BeB<sub>12</sub>C<sub>2</sub> [R-3m]
functional: r2SCAN
enthalpy of formation: -0.06 eV atom⁻¹

Ta<sub>13</sub>W<sub>3</sub> [Amm2]
functional: r2SCAN
enthalpy of formation: -0.03 eV atom⁻¹

MgCo<sub>3</sub>Ga<sub>2</sub> [P4/mmm]
functional: r2SCAN
enthalpy of formation: -0.06 eV atom⁻¹

NbVMo [I4mm]
functional: r2SCAN
enthalpy of formation: -0.06 eV atom⁻¹